First-principles data

compound; symmetry; system; theory; remark; E_form [eV/atom]; experiment
ZnN₆; P2₁/c; -; PBEsol+D3; doubtful: it includes the strain energy of another functional's geometry; 0.2; ZnN6 (phase not stated): formation enthalpy = 50.8 kcal/mol
CsNaMnCl4Br2; I-4m2; -; DFT-r2SCAN; -; -1.5; -
Sc₃In₃Sb₂Te₄; P-1; -; PET-OMat-S (machine-learned potential); -; -0.7; -
NiCu₂; P-3m1; -; DFT-PBEsol; -; 0.0; -
Ti₆AlGa₂N₃; C2/c; -; DFT-PBEsol; -; -1.3; -
SrYAgSe₃; Cmcm; -; SCAN+rVV10; doubtful: it includes the strain energy of another functional's geometry; -1.7; -
W2Fe3P; P63/mmc; -; GAM; doubtful: it includes the strain energy of another functional's geometry; -0.2; -
SrP; P6₃/mmc; wurtzite input cell; WC; -; -0.5; -
Hf3Co2V2Si5; Pmm2; -; SevenNet-0 (machine-learned potential); -; -0.3; -
GaAl₄AsSb₄; Imm2; -; PET-OMAD-S (machine-learned potential); -; -0.2; -
InGaAs₂; P3m1; -; PET-MAD-S 1.6 (machine-learned potential); -; -0.4; -
RuIr₂Si₂; P-3m1; -; TM; -; -0.6; -